First-principles data

Task: estimate the r2SCAN+rVV10 result for trigonal Rb$_3$As$_2$Br$_6$Cl$_3$ (P-3m1, no. 164).
Answer: Rb 4p orbital occupancy per atom 6.0, VBM-referenced center of mass of the occupied Rb 4p partial DOS -9.88 eV, As 4s orbital occupancy per atom 1.9, VBM-referenced center of mass of the occupied As 4s partial DOS -9.67 eV, As 4p orbital occupancy per atom 2.4 and Br 4p orbital occupancy per atom 5.4

Task: estimate the DFT (r2SCAN) result for monoclinic Ba$_4$ONF$_2$ (P2/m, no. 10).
Answer: Ba 5p orbital occupancy per atom 5.9, occupied Ba 5p band centre relative to E$_F$ -14.36 eV, O 2p orbital occupancy per atom 5.3, occupied O 2p band centre relative to E$_F$ -4.23 eV, N 2p orbital occupancy per atom 4.7 and occupied N 2p band centre relative to E$_F$ -2.20 eV

Task: estimate the r2SCAN+rVV10 result for C4H5AgN4O3 (#4).
Answer: N 2p orbital occupancy per atom 3.2, VBM-referenced center of mass of the occupied N 2p partial DOS -5.84 eV, H 1s orbital occupancy per atom 0.6 and VBM-referenced center of mass of the occupied H 1s partial DOS -6.91 eV

Task: estimate the DFT (r2SCAN) result for tetragonal Ga$_4$AgIr$_3$La$_2$ (P-4m2, no. 115).
Answer: La 5d orbital occupancy per atom 2.0, occupied La 5d band centre relative to E$_F$ -2.85 eV, La 4f orbital occupancy per atom 0.2, occupied La 4f band centre relative to E$_F$ -1.88 eV, Ir 5d orbital occupancy per atom 8.1 and occupied Ir 5d band centre relative to E$_F$ -2.57 eV

Q: What does DFT (r2SCAN) give for tetragonal CuNi$_2$FeN (P4/mmm, no. 123)?
A: The N 2p orbital occupancy per atom is 4.3 and the occupied N 2p band centre relative to E$_F$ is -6.94 eV.

Q: What does DFT (r2SCAN) give for Rh3LiRb2F12 (R-3m, no. 166)?
A: The Rb 4p orbital occupancy per atom is 6.0, the VBM-referenced center of mass of the occupied Rb 4p partial DOS is -9.45 eV, the Rh 4d orbital occupancy per atom is 7.1, the VBM-referenced center of mass of the occupied Rh 4d partial DOS is -2.04 eV, the F 2p orbital occupancy per atom is 5.6 and the VBM-referenced center of mass of the occupied F 2p partial DOS is -4.35 eV.

Q: What does DFT (r2SCAN) give for SrPt2Al2 (I4/mmm)?
A: The Pt 5d orbital occupancy per atom is 9.2, the occupied Pt 5d band centre relative to E$_F$ is -3.77 eV, the Al 3p orbital occupancy per atom is 2.1 and the occupied Al 3p band centre relative to E$_F$ is -3.84 eV.

Q: What does DFT (r2SCAN) give for orthorhombic Ga$_5$Rh$_6$Ta (Cmmm, no. 65)?
A: The Ta 5d orbital occupancy per atom is 3.7, the occupied Ta 5d band centre relative to E$_F$ is -4.10 eV, the Rh 4d orbital occupancy per atom is 8.4, the occupied Rh 4d band centre relative to E$_F$ is -3.28 eV, the Ga 4s orbital occupancy per atom is 1.0 and the occupied Ga 4s band centre relative to E$_F$ is -8.17 eV.

Q: What does DFT (r2SCAN) give for MnCoPdAl (F-43m)?
A: The Mn 3d orbital occupancy per atom is 5.6, the occupied Mn 3d band centre relative to E$_F$ is -2.56 eV, the Co 3d orbital occupancy per atom is 7.9, the occupied Co 3d band centre relative to E$_F$ is -1.87 eV, the Pd 4d orbital occupancy per atom is 9.3 and the occupied Pd 4d band centre relative to E$_F$ is -4.11 eV.

Task: estimate the DFT (r2SCAN) result for tetragonal Al$_3$Ag$_5$La$_2$ (P-4m2, no. 115).
Answer: La 5d orbital occupancy per atom 2.2, occupied La 5d band centre relative to E$_F$ -2.11 eV, La 4f orbital occupancy per atom 0.1, occupied La 4f band centre relative to E$_F$ -1.70 eV, Ag 4d orbital occupancy per atom 9.8 and occupied Ag 4d band centre relative to E$_F$ -5.10 eV

Q: What does r2SCAN+rVV10 give for monoclinic C$_{12}$H$_{10}$CoN$_2$O$_6$ (C2/c, no. 15)?
A: The N 2p orbital occupancy per atom is 3.3, the VBM-referenced center of mass of the occupied N 2p partial DOS is -5.24 eV, the H 1s orbital occupancy per atom is 0.5, the VBM-referenced center of mass of the occupied H 1s partial DOS is -7.19 eV, the Co 3d orbital occupancy per atom is 7.2 and the VBM-referenced center of mass of the occupied Co 3d partial DOS is -1.84 eV.

Q: What does r2SCAN+rVV10 give for monoclinic C$_7$H$_3$Br$_2$N (C2/m, no. 12)?
A: The Br 4p orbital occupancy per atom is 5.0 and the VBM-referenced center of mass of the occupied Br 4p partial DOS is -2.21 eV.